{"compound": "reaction RhCl3* → RhCl2* + Cl* on Si-terminated MnP-type RhSi(011) (axes b < a < c) precovered with 12.6 Si per nm²", "system": "slab area 1.58 × 10⁻¹⁴ cm² per cell", "method": "optB88-vdW//rev-vdW-DF2", "remark": "the same calculation in rev-vdW-DF2 missed its lab check on clean surfaces' barriers; the surface itself rearranges; the layer rearranges into a higher form than its reference, and a lower one may exist; the search may have missed a lower arrangement of the layer; only an estimate, as no saddle converged", "TS energy vs. gas-phase reactant [eV]": -5.59}
{"compound": "the reaction Ru(acac)2(CO)2* → Ru(acac)2(CO)* + CO* on Ru(0001) precovered with 15.7 Zn per nm²", "system": "1.59 nm² cell, acac: acetylacetonate", "method": "RPBE//rev-vdW-DF2", "TS energy vs. gas-phase reactant [eV]": 3.60}
{"compound": "the reaction IrCp(CO)2* → Ir(cyclo[CCHCHCHCH])(CO)2* + H* on Ir(111) precovered with 5.6 NH per nm²", "system": "1.61 nm² cell", "method": "RPBE//rev-vdW-DF2", "remark": "the layer has a lower arrangement that the search missed; counts from the reactant's rearranged layer; the top may be too high, as its layer is in a higher form than the reactant's; the search may have missed a lower arrangement of the layer", "TS energy vs. gas-phase reactant [eV]": 1.24}
{"compound": "bond cleavage in SiHCl3* giving SiCl3* + H* on Si-terminated C54-TiSi2(111) after preadsorption of 10.3 Cl atoms nm⁻²", "system": "slab area 1.36 × 10⁻¹⁴ cm² per cell", "method": "rev-vdW-DF2", "remark": "this method missed its lab check on clean surfaces' barriers; the layer has a lower arrangement that the search missed; the barrier may be too high, as the path starts above the reactants' lowest state; the surface itself rearranges; counts from the reactant's rearranged layer; the top may be too high, as its layer is in a higher form than the reactant's; may include a further rebuilding of the surface; a lower path, on which other bonds change too, may exist", "TS energy vs. gas-phase reactant [eV]": 1.63}
{"compound": "the reaction MoO2Cl2* → MoO2Cl* + Cl* on Si-terminated Mo3Si(110) precovered with 7.4 Cl per nm²", "system": "1.35 nm² cell", "method": "r²SCAN+rVV10//rev-vdW-DF2", "remark": "the same calculation in rev-vdW-DF2 missed its lab check on clean surfaces' barriers; the barrier may be too high, as the path starts above the reactants' lowest state; the layer rearranges into a higher form than its reference, and a lower one may exist; the saddle is mainly another motion than the bond's breaking", "TS energy vs. gas-phase reactant [eV]": 0.40, "transition-state energy relative to that on the clean surface, both referenced to the gas phase [eV]": 3.29}
{"compound": "reaction MoCp(CO)2(NO)* → MoCp(CO)2* + NO* on Mo(110) precovered with 4.6 NH per nm²", "system": "slab area 1.75 × 10⁻¹⁴ cm² per cell", "method": "RPBE//rev-vdW-DF2", "remark": "the saddle has no imaginary mode on a rigid slab; a lower path, on which other bonds change too, may exist", "TS energy vs. gas-phase reactant [eV]": -1.73, "transition-state energy relative to that on the clean surface, both referenced to the gas phase [eV]": 1.22}
{"compound": "reaction SiH3Cl* → SiH3* + Cl* on Si-terminated CoSi2(111) precovered with 2.7 Me-amd per nm²", "system": "1.49 nm² cell, Me-amd: N,N'-dimethylacetamidinate", "method": "r²SCAN+rVV10//rev-vdW-DF2", "remark": "the same calculation in rev-vdW-DF2 missed its lab check on clean surfaces' barriers; the layer has a lower arrangement that the search missed; any barrier to entering the layer is left out; the saddle is mainly another motion than the bond's breaking", "TS energy vs. gas-phase reactant [eV]": 0.22}
{"compound": "the reaction SiH2I2* → SiHI2* + H* on Si-terminated PtSi(011) (axes b < a < c) precovered with 10.1 F per nm²", "system": "1.58 nm² cell", "method": "rev-vdW-DF2", "remark": "this method missed its lab check on clean surfaces' barriers; the layer has a lower arrangement that the search missed; the surface itself rearranges; counts from the reactant's rearranged layer; the top may be too high, as its layer is in a higher form than the reactant's; may include a further rebuilding of the surface; any barrier to entering the layer is left out", "TS energy vs. gas-phase reactant [eV]": -0.10}